With PET-OMat-S (machine-learned potential), we obtain for ZrPt2Ge3 [Pm] (remark: doubtful: it relaxed to a cell whose proportions differ from the given one's by over 8%) a shear modulus (Hill average) of 21.48 GPa, a Young's modulus (Hill average) of 60.32 GPa, a Poisson's ratio (Hill average) of 0.404, a longitudinal speed of sound in a polycrystal of 3.680 km/s, a transverse speed of sound in a polycrystal of 1.478 km/s and an elastic Debye temperature of 184.6 K. Calculations on CaB2S4 [Cccm] with PET-OMat-S (machine-learned potential) yield a shear modulus (Hill average) of 28.94 GPa, a Young's modulus (Hill average) of 71.64 GPa, a Poisson's ratio (Hill average) of 0.238, a longitudinal speed of sound in a polycrystal of 5.848 km/s, a transverse speed of sound in a polycrystal of 3.431 km/s and an elastic Debye temperature of 429.5 K. Calculations on MgCd2HgTe4 [P3m1] with PET-MAD-S 1.6+D3(BJ) (machine-learned potential) yield a shear modulus (Hill average) of 13.09 GPa, a Young's modulus (Hill average) of 35.39 GPa, an elastic constant C11 of 58.48 GPa, an elastic constant C12 of 33.18 GPa, an elastic constant C13 of 26.53 GPa and an elastic constant C33 of 68.08 GPa. Calculations on NaAcPb2S4 [I4/mmm] with MACE-MPA-0 (machine-learned potential) yield a shear modulus (Hill average) of 24.65 GPa, a Young's modulus (Hill average) of 63.41 GPa, an elastic constant C11 of 116.3 GPa, an elastic constant C12 of 22.99 GPa, an elastic constant C13 of 20.95 GPa and an elastic constant C33 of 86.46 GPa. Calculations on Mg3BN3 [P4/mmm] with optB88-vdW yield a shear modulus (Hill average) of 55.28 GPa, a Young's modulus (Hill average) of 142.2 GPa, an elastic constant C11 of 271.1 GPa, an elastic constant C12 of 9.04 GPa and an elastic constant C13 of 44.38 GPa. With MACE-MPA-0 (machine-learned potential), we obtain for Nb2CuSi2 [Immm] a shear modulus (Hill average) of 105.0 GPa, a Young's modulus (Hill average) of 271.4 GPa, a Poisson's ratio (Hill average) of 0.292, a longitudinal speed of sound in a polycrystal of 7.100 km/s, a transverse speed of sound in a polycrystal of 3.850 km/s and an elastic Debye temperature of 526.7 K. With rVV10, we obtain for LaHCl2 [R3m] a shear modulus (Hill average) of 17.88 GPa, a Young's modulus (Hill average) of 44.70 GPa, an elastic constant C11 of 95.41 GPa, an elastic constant C12 of 25.54 GPa and an elastic constant C13 of 12.37 GPa. With GGA-PBEsol, we obtain for Mg3Zn3S2Se2Te2 [C2] a shear modulus (Hill average) of 20.34 GPa, a Young's modulus (Hill average) of 54.14 GPa, a highest zone-centre vibration of the computed cell of 324.2 cm⁻¹, an energy of mixing from Mg3SSeTe and Zn3SSeTe in the Imm2 structure of -10.98 meV/atom, a Poisson's ratio (Hill average) of 0.331 and a longitudinal speed of sound in a polycrystal of 4.405 km/s. Calculations on HfRuN2 [Pmma] with PET-OMAD-S (machine-learned potential) yield a shear modulus (Hill average) of 112.0 GPa, a Young's modulus (Hill average) of 296.2 GPa, a Poisson's ratio (Hill average) of 0.323, a longitudinal speed of sound in a polycrystal of 5.931 km/s, a transverse speed of sound in a polycrystal of 3.036 km/s and an elastic Debye temperature of 462.2 K. With SevenNet-0+D3(BJ) (machine-learned potential), we obtain for ThOHF [R-3m] a shear modulus (Hill average) of 12.92 GPa, a Young's modulus (Hill average) of 35.98 GPa, an elastic constant C11 of 162.1 GPa, an elastic constant C12 of 122.3 GPa, an elastic constant C13 of 6.41 GPa and an elastic constant C33 of 50.75 GPa. With PET-OMAD-S (machine-learned potential), we obtain for NaSrP [F-43m] a shear modulus (Hill average) of 13.10 GPa, a Young's modulus (Hill average) of 34.11 GPa, an elastic constant C11 of 54.02 GPa, an elastic constant C12 of 16.12 GPa, an elastic constant C44 of 10.19 GPa and a Poisson's ratio (Hill average) of 0.302. Calculations on Zr6FeIn2 [P-62m] with SevenNet-l3i5 (machine-learned potential) yield a shear modulus (Hill average) of 26.69 GPa, a Young's modulus (Hill average) of 73.81 GPa, an elastic constant C11 of 141.8 GPa, an elastic constant C12 of 90.75 GPa, an elastic constant C13 of 86.95 GPa and an elastic constant C33 of 130.4 GPa.